Simulation summary

Within r²SCAN+rVV10//rev-vdW-DF2, cyclo[CH2CH2CH2CH2CH2CH2] adsorbed on Al-terminated γ-TiAl(110) (remark: the same calculation in rev-vdW-DF2 missed its lab check on binding energies; the slab's lower magnetic state isn't used) is found to have a harmonic free energy of adsorption at 10 Pa and 200 °C of 0.72 eV, a harmonic free energy of adsorption at 10 Pa and 300 °C of 0.93 eV and a harmonic free energy of adsorption at 10 Pa and 400 °C of 1.14 eV.